{"compound": "PbBe2S3", "space_group": "P-3m1", "method": "r²SCAN", "average DOS within approximately ±0.2 eV of the Fermi level [states/eV per atom]": 0.068}
{"compound": "PbHfSc", "space_group": "P4/nmm", "method": "vdW-DF-C09", "average DOS within approximately ±0.2 eV of the Fermi level [states/eV per atom]": 0.630}
{"compound": "In2Ni3Pd2", "space_group": "C2/m", "method": "GGA-PBEsol", "density ρ [g/cm³]": 10.38, "avg. NN distance rNN [Å]": 2.662, "lattice constant a [Å]": 8.566, "unit-cell parameter b [Å]": 3.802, "c lattice constant [Å]": 6.135, "lattice parameter β (conventional cell) [degrees]": 97.79}
{"compound": "Pt2Sn2VS10", "space_group": "P-3m1", "method": "LDA", "magnetic moment [μ_B/atom]": 0.07}
{"compound": "InAg2SbSe4", "space_group": "I-4m2", "system": "-1% biaxial strain parallel to (001)", "method": "HSE06", "theoretical band gap [eV]": 0.00}
{"compound": "La5PSb4", "space_group": "I4/mmm", "system": "+3.6% biaxial strain parallel to (001)", "method": "HSE06", "average DOS within approximately ±0.2 eV of the Fermi level [states/eV per atom]": 0.051}
{"compound": "PtRe3S4Te4", "space_group": "R3m", "method": "r²SCAN", "average DOS within approximately ±0.4 eV of the Fermi level [states/eV per atom]": 0.392}
{"compound": "C28H20N2O2S2", "space_group": "P21/c", "method": "DD-r2SCANH", "theoretical smallest direct gap [eV]": 2.784}
{"compound": "Sc6Ni3Zn3BC2", "space_group": "C2/m", "method": "GGA-PBEsol", "formation energy per atom [eV atom⁻¹]": -0.38}
{"compound": "CBr2Se4", "space_group": "Pna21", "system": "0.5 GPa", "method": "LDA", "theoretical smallest direct gap [eV]": 1.223}
{"compound": "Ge5Si7C4", "space_group": "Pm", "method": "HSE06", "remark": "doubtful", "theoretical smallest direct gap [eV]": 0.454}
{"compound": "Fe2YC6", "space_group": "P6/mmm", "system": "lattice fixed to that of YFe2O6", "method": "optB88-vdW+U+SOC", "magnetic moment [μ_B/atom]": 0.77}
{"compound": "Cd3HgSe2Te2", "space_group": "R3m", "system": "-3% biaxial strain parallel to (10-10)", "method": "r²SCAN", "remark": "doubtful: the gap is so narrow that the bands may be crossed or inverted", "theoretical smallest direct gap [eV]": 0.142}
{"compound": "A15 Mo3Ge", "space_group": "Pm-3n", "system": "at 4.5 GPa", "method": "r²SCAN", "average DOS within approximately ±0.2 eV of the Fermi level [states/eV per atom]": 0.489}
{"compound": "PtBa2LiO6", "space_group": "P4/mmm", "method": "v2-sregTM", "average DOS within approximately ±0.2 eV of the Fermi level [states/eV per atom]": 1.026}
{"compound": "Ni5CoFe6", "space_group": "P2/m", "method": "GGA-PBEsol", "atomic volume [Å^3/atom]": 10.8}